Computed values

Within ωB97X-D3(BJ), the gas-phase oxidative addition IrCl3 + Si2H6 → Ir(SiH3)2Cl3 is found to have a Hirshfeld charge of Ir in the first reactant of 0.28 e, a second-reactant Si-Si bond length for the bond that reacts of 2.33 Å, a Mayer bond order for the Si-Si bond of the second reactant that undergoes reaction of 0.95 and a Hirshfeld charge of the reacting Si atom in the second reactant of 0.2 e.